Calculations on the gas-phase DEA reaction TiCl<sub>2</sub>Br + e⁻ → TiCl<sub>2</sub> + Br⁻ with ωB97M-V//ωB97X-D3(BJ) (remark: not checked against measurements) yield a thermochemical threshold energy at 0 K of 0.40 eV.
Calculations on the reaction HCN* → CN* + H* on Si-terminated C54-TiSi2(111) with optB88-vdW//rev-vdW-DF2 (remark: the same calculation in rev-vdW-DF2 missed its lab check) yield an activation barrier from the adsorbed reactant of 1.45 eV and an energy of the transition state relative to the gas-phase reactant of -0.23 eV.
With DFT-LDA, we obtain for wurtzite GaN with B on 16.7% of the cation sites ((0001) film at -3% biaxial strain, one quasi-random Ga40B8N48 cell) (remark: not checked against measurements) a static permittivity perpendicular to c (at fixed strain) of 9.14 and a static permittivity along c (at fixed strain) of 11.46.
With r2SCAN+rVV10, we obtain for a free-standing (101) film of 5 cation layers cut from tetragonal (P42/nmc) Hf0.5Zr0.5O2 (indexed on a 3.6 × 3.6 × 5.2 Å cell, Hf and Zr in alternate planes, with 4 H2O taken up on each face per 45 Å² cell) (remark: not checked against measurements; it may have no barrier to the lower form; only metastable) a surface stress along the cell's 7.16 Å edge (positive if tensile) of -1.51 N/m, a surface stress perpendicular to the cell's 7.16 Å edge (positive if tensile) of 1.04 N/m and a magnitude of the shear surface stress along the cell's 7.16 Å edge of 0.00 N/m.
With r2SCAN+rVV10, we obtain for a free-standing ZrO<sub>2</sub> slab (parent phase: monoclinic P21/c, orientation: (001), cation layers: 6) (1 HCl(ads) per side per cell, cell area 27 Å²) (remark: not checked against measurements; sensitive to the arrangement of H) a mean bond length in cation layer 1 (counted from the face with the higher vacuum level) of 2.120 Å, a mean bond length in cation layer 2 (counted from the face with the higher vacuum level) of 2.142 Å, a mean bond length in cation layer 3 (counted from the face with the higher vacuum level) of 2.143 Å, a mean bond length in cation layer 4 (counted from the face with the higher vacuum level) of 2.142 Å, a mean bond length in cation layer 5 (counted from the face with the higher vacuum level) of 2.142 Å and a mean bond length in cation layer 6 (counted from the face with the higher vacuum level) of 2.121 Å.
With r2SCAN+rVV10, we obtain for single Ta atom on freestanding 1H-phase WS<sub>2</sub> monolayer with both S atoms removed from each of two neighbouring columns (remark: not checked against measurements; leaving the opening costs more) a barrier to pass through the sheet from where it lands of 2.60 eV.
With r2SCAN molecular dynamics, we obtain for the recoil ejection of H from the surface of (0001) surface of ruthenium, initially bare, with 4.0 hydrogen atoms added per square nanometer (momentum imparted along the outward normal to the topmost atom, H, held to the surface by 3 H-Ru bonds, 0.76 nm² surface cell at 0 K) (remark: this method missed its lab check on differences between elements' cohesive energies; from the kinematics of one elastic head-on hit from behind, so not a sputtering threshold) a minimum He ion energy to give the threshold recoil of 4.71 eV, a minimum Ne ion energy to give the threshold recoil of 16.7 eV, a minimum Ar ion energy to give the threshold recoil of 31.5 eV, a minimum Kr ion energy to give the threshold recoil of 64.4 eV, a minimum Xe ion energy to give the threshold recoil of 100 eV and a minimum electron energy to give the threshold recoil of 1.39 keV.
With ωB97M-V//ωB97X-D3(BJ), we obtain for the gas-phase ion-pair formation e⁻ + ZnEt2(thf) → ZnEt(thf)⁺ + C2H5⁻ + e⁻ (thf: tetrahydrofuran) (remark: not checked against measurements) a thermochemical threshold energy at 0 K of 8.02 eV.
With r2SCAN meta-GGA, we obtain for BaIrGe3 (space group I4mm) (r2SCAN structure) a product ρλ of resistivity and mean free path (constant mean free path, along a) of 24.8 ×10⁻¹⁶ Ω m², a product ρλ of resistivity and mean free path (constant mean free path, along c) of 15.6 ×10⁻¹⁶ Ω m² and a product ρλ of resistivity and mean free path (constant mean free path, from the conductivity's mean over directions) of 20.7 ×10⁻¹⁶ Ω m².
Calculations on an O dangling bond (backed by one Si) (charge -1; 3.4 Å into the amorphous SiO2 from the interface at the Si face (0001) of 4H-SiC; nearest its centre are O at 0.0 Å, Si at 1.5 Å and O at 2.7 Å) in a stack of SiO<sub>2</sub>/4H-SiC (polar faces) with PBEsol on HSE06 geometries (remark: atoms' shifts narrowly missed their lab check; one small model of the interface) yield an initial-state O 1s binding-energy shift caused by the defect (one atom 3.1 Å from the defect's centre) of -0.74 eV, an initial-state Si 2p binding-energy shift caused by the defect (one atom 3.1 Å from the defect's centre) of -0.59 eV, an initial-state O 1s binding-energy shift caused by the defect (one atom 3.3 Å from the defect's centre) of -0.67 eV, an initial-state O 1s binding-energy shift caused by the defect (one atom 3.4 Å from the defect's centre) of -0.53 eV, an initial-state Si 2p binding-energy shift caused by the defect (one atom 3.5 Å from the defect's centre) of -0.90 eV and an initial-state O 1s binding-energy shift caused by the defect (one atom 3.6 Å from the defect's centre) of -0.72 eV.
With ωB97M-V/SMD//B3LYP-D4, we obtain for the fifth transition state in the aqueous cleavage of the Si-Si bond of Si(NH2)3-SiH3 (a cluster model of silicon-rich nitride) by HF (3 further explicit waters, etchant at 1 mol/L, associative path; at this point: Si-Si breaks) a Si-Si Wiberg bond order (bond to the leaving group) of 0.25, an intrinsic atomic orbital charge on the central Si of 1.76 e and an intrinsic atomic orbital charge on the leaving Si of -0.25 e.
With HSE06 hybrid DFT, we obtain for vanadium on a lattice site in silicon-I (charge 0, spin 1/2, about D2d symmetry, nucleus: Si with 4 Si at 2.36 Å, 5.94 Å from the atom with the most spin, mean of 4 alike) (remark: the ground state is unsure; sensitive to the k-mesh) a net spin on the atom (in its Voronoi cell) of -0.010 electrons, a net s spin on the atom (in its PAW sphere) of -0.001 electrons and a net p spin on the atom (in its PAW sphere) of -0.004 electrons.
With r2SCAN meta-GGA, we obtain for the Mg<sub>Si</sub>–C<sub>i</sub> pair in 4H-silicon carbide (space group #186) (4H polytype, charge 0, C1 symmetry, local vibrational mode: the 2nd highest of 2, an asymmetric Si-C-Si stretch, in a phonon gap) (remark: the structure may be metastable in r2SCAN) a share of the mode's kinetic energy (on the defect's C) of 0.47, a share of the mode's kinetic energy (on a Si 1.88 Å from the defect's C) of 0.14, a share of the mode's kinetic energy (on a Si 1.89 Å from the defect's C) of 0.09 and an angle of the motion from the c axis (for the defect's C) of 33 degrees.
Calculations on the gas-phase dissociative electron attachment e⁻ + InMe(SiH3) → InMe⁻ + SiH3 with r2SCAN-D4//ωB97X-D3(BJ) (remark: not checked against measurements) yield a thermochemical threshold energy at 0 K of 0.83 eV.
Calculations on CH<sub>2</sub>NH on Si-terminated HfSi(210) (b < c < a setting) with detailed balance with unit sticking on RPBE//rev-vdW-DF2 (remark: the same calculation in rev-vdW-DF2 missed its lab check on binding energies) yield a log10 of the desorption rate constant in s⁻¹ (200 °C) of 7.5, a log10 of the desorption rate constant in s⁻¹ (300 °C) of 9.2 and a log10 of the desorption rate constant in s⁻¹ (400 °C) of 10.5.
With rev-vdW-DF2//r2SCAN+rVV10, we obtain for the reaction O-H* + GeH4 → O-GeH3* + H2 on amorphous SiO2 with 4.1 OH per nm² (1.45 nm² cell) (remark: r2SCAN+rVV10 missed its lab check on barriers; one patch of a glass that a learned potential made; the adsorbed and transition states count from slightly different forms of the surface; the slab has a lower form) an activation barrier (from the adsorbed state) of 1.58 eV.